Calculations on the (010) surface of La3In2Ga2 (space group C2/m) (8.3 Å film) with HSE12 yield an electron work function of 3.14 eV.
Calculations on the (11-20) surface of Nb2CuCS2 (space group P3m1) (5.0 Å film) with HSEsol yield an electron work function of 4.90 eV.